## InGaZnO4 [#10], S atom occupying an O lattice site (SO), Ga and Zn ordered in rows, charge +3, spin 1/2, on the O site with 3 In and 1 Zn at a mean 2.12 Å, about C1 symmetry, nucleus: Zn with 3 O at 1.85 to 1.99 Å and 1 S at 2.37 Å, 2.37 Å from the atom with the most spin
hybrid DFT (HSE06) results
remark: this charge is never the stable one; the sign means little, as η is near 1
C_Q(⁶⁷Zn): 40.7 MHz
η: 0.92

## alpha-quartz SiO2 [#154], Pd atom occupying a Si lattice site (PdSi), total spin moment of 1 μB in the -1 charge state and 0 μB in the -2 charge state, with a metastable structure in the -2 charge state
HISS results
remark: a lower electronic state was found; one vibration describes it poorly; a lower state was found; such values missed their lab check
Huang–Rhys factor S for relaxation in charge state -1 from the geometry of charge state -2: 73
effective phonon energy ħΩ in charge state -1, along the -1/-2 configuration coordinate: 13 meV
Huang–Rhys factor S for relaxation in charge state -2 from the geometry of charge state -1: 54
effective phonon energy ħΩ in charge state -2, along the -1/-2 configuration coordinate: 21 meV
photoluminescence linewidth at 0 K for recombination of a conduction-band electron with the defect in charge state -1: 0.49 eV
free-to-bound emission linewidth at 0 K (hole capture in charge state -2): 0.54 eV

## decomposition of surface-bound H2O to surface-bound OH and hydrogen adatom on Ir(111)
optB88-vdW//rev-vdW-DF2 results
remark: not checked against measurements
energy of reaction with all species adsorbed separately: 0.23 eV

## Si46N32C26H28 model of a-SiCN:H at 21 at% H, reaction Si-N + NH3 → Si-NH2 + H-N of one molecule with one Si-N bond, single representative site, bond length 1.73 Å, nearest neighbors 1 H, 2 N and 1 C for the attacked Si and 3 Si for the leaving N, Si–N–Si angles of 123° and 126° with the breaking bond
rev-vdW-DF2 on r²SCAN+rVV10 geometries results
remark: the same calculation in r2SCAN+rVV10 missed its lab check on reaction energies; the glass is a bond-switching model; other bonds change too; this glass's gap and easiest reactions may be those of defects; the attacked bond doesn't fully break
ΔE_r with respect to the isolated gas molecule and the empty glass host (exothermic if < 0): 1.74 eV

## slab model of the orthorhombic Pca21 Hf0.5Zr0.5O2 (101) surface (free-standing, 8 cation layers), polar axis c, Hf and Zr in alternate planes, with 1 × (O replaced by N on the positive face and H⁺ added on the negative face) per 37 Å² cell
r²SCAN+rVV10 results
remark: not checked against measurements; sensitive to the arrangement of H; the k-mesh can miss a band edge
electron affinity of the P+ face measured from the bulk E_C: 1.94 eV
depth of the bulk conduction band minimum below the vacuum level of the negative polar face: 1.56 eV

## ceria (CeO2) [Fm-3m], W on Ce's site
r²SCAN with HSE06 band edges + a polaron self-interaction correction results
remark: spin-orbit coupling matters here, and is left out; less sure for a partly filled d or f shell; r2SCAN misplaces the host's 4f levels; the host's gap may be too narrow
E(+2/+1) - E_VBM: 3.15 eV
E_CBM - E(+2/+1): 0.48 eV

## the reaction MoOBr4* → MoOBr3* + Br* on Mo(111)
optB88-vdW//rev-vdW-DF2 results
remark: the same calculation in rev-vdW-DF2 missed its lab check; no saddle, as the path falls straight to the products; a reactant or product has no intact minimum; further bonds break past the saddle
maximum energy along the proposed reaction path, relative to the gas-phase reactant: -7.37 eV

## gaseous NiCl2
PBE0-D3(BJ) results
E(BS singlet) − E(triplet): 56.2 kJ/mol

## GaP, Si atom occupying a Ga lattice site (SiGa), most favourable atomic arrangement for each defect charge
hybrid DFT (HSE06) results
remark: not checked against measurements
ΔV_rel (q = +1, E_F = E_V): -3.2 Å^3
relaxation volume in charge state +1 with the Fermi level at the conduction band minimum: -6.4 Å^3
∂E^f/∂ε_biax, (001) plane, tensile ε > 0, q = +1, E_F = VBM: 20 meV/%
formation energy strain slope, uniaxial tension ∥ [110], q = +1, E_F − E_VBM = 0: 10 meV/%

## gaseous Zn(O2CH)2, name: bis(formato)zinc
binary-encounter-Bethe (BEB) theory on Hartree-Fock orbitals with an ωB97M-V threshold results
remark: not checked against measurements
Maxwellian EII rate coefficient at kT_e = 2 eV: 9e-17 m³/s
Maxwellian EII rate coefficient at kT_e = 3 eV: 9.8e-16 m³/s
Maxwellian EII rate coefficient at kT_e = 5 eV: 8.2e-15 m³/s
Maxwellian EII rate coefficient at kT_e = 10 eV: 5.4e-14 m³/s

## Si [#227], K interstitial at the 90° Shockley partial dislocation, Burgers vector 1/6⟨112⟩, line along ⟨110⟩, glide plane (111), core structure: glide set, with the double-period reconstruction, one defect per 15.4 Å of line
HSE06 on r²SCAN geometries results
remark: the same calculation in r2SCAN missed its lab check
segregation energy to the dislocation for charge state +1, sign chosen so that positive means attraction: 2.78 eV

## non-crystalline Si3N4 with 4.3 surface NH2 and 4.3 surface NH per square nanometer, reaction B2H6 → B2H6* (in which its B-H bond parts), surface cell area 1.16 nm², p = 10 Pa
transition-state theory on rev-vdW-DF2//r²SCAN+rVV10 results
remark: this method missed its lab check on sticking probabilities; its edge-sharing tetrahedra may be unusually reactive; one patch of a glass that a learned potential made; other bonds change too; the slab has a lower form
base-10 logarithm of the reverse rate coefficient in s⁻¹ at 250 °C: 7.0

## interstitial hydrogen in the Σ9 (221)[1-10] symmetrical tilt boundary of CsCl-structured RuAl, number of solute atoms per unit GB area = 1.25 nm⁻²
DFT (r2SCAN) results
closest H-Ru approach: 1.77 Å
closest H-Al approach: 2.01 Å
q_Bader(H solute): -0.37 e
change in grain boundary normal expansion with respect to the clean boundary: 0.04 Å

## initially bare amorphous Al2O3, after adsorbing 14.4 HCl per nm², 1.11 nm² cell
r²SCAN+rVV10 results
remark: a rebuilt layer, which a real surface needn't reach; one patch of a glass that a learned potential made
average Bader charge, before surface modification, on surface Al atoms that receive 1 added Cl: 2.57 e
mean Bader charge of surface Al bonded to 1 added Cl, after modification: 2.57 e
initial mean bond distance to back-bonded O neighbors, intact bonds, for surface Al that takes up 1 added Cl: 1.762 Å
mean Al–O back-bond length after modification, intact back bonds of surface Al bonded to 1 added Cl: 1.829 Å

## interstitial C near the interface of SiO2 on 4H-SiC(1-100), 0.9 Å into the 4H-SiC from interface 1, bonded to 3 C at charge +2, bonded to 3 C + 1 Si at charge -4, Fermi level at the VBM of 4H-SiC, against graphite
HISS results
remark: one site in one model; includes a wider rearrangement of the stack; not checked against measurements
ΔE_f, charge state +2: 0.93 eV

## amorphous HfO2 on amorphous InGaZn4O7, Hf atom (bonded to 5 O at 1.96 to 2.24 Å; 2.1 Å from the defect's centre; 0.6 Å into the amorphous HfO2 from the interface) at an O vacancy with added NH (charge +4; 0.4 Å into the amorphous InGaZn4O7 from the interface) in a stack
r²SCAN ΔSCF on HSE06 geometries results
remark: atoms' shifts narrowly missed their lab check; one small model of the interface; includes a wider rearrangement of the stack; atoms move off their sites; the passivant doesn't stay bonded at the defect; the frozen core made Hf's shifts 21% too large in test molecules
Hf 4f binding energy shift with respect to the same atom without the defect: 0.38 eV